Computed values

| Crystal | Symmetry | System | Method | Lowest optical-branch frequency at the BZ center (negative for an imaginary mode) [1/cm] |
|---|---|---|---|---|
| dhcp Al | - | +0.75% (0001) biaxial strain | DFT (r2SCAN) | 96.55 |
| C20H8S2 | P21/c | external pressure of 3 GPa | rVV10 | 29.87 |